Q: What does r²SCAN molecular dynamics give for the recoil ejection of MoBr from the surface of initially clean Mo(110) with 3.6 Br atoms added per nm² (outward normal recoil on the MoBr moiety as a whole, bridging ligands shared with neighbours included, surface coordination 10 Mo-Mo/2 Br-Mo, Mo 2.07 Å down from the highest atom, 0.84 nm² surface cell, 0 K, 9.744 eV, one trajectory)?
A: The restoring force on MoBr at 16.39 fs is 3.26 eV/Å, the restoring force on MoBr at 34.19 fs is 3.53 eV/Å, the restoring force on MoBr at 53.6 fs is 2.88 eV/Å, the restoring force on MoBr at 75.13 fs is 2.29 eV/Å, the restoring force on MoBr at 99.18 fs is 2.22 eV/Å and the restoring force on MoBr at 130.12 fs is 1.96 eV/Å.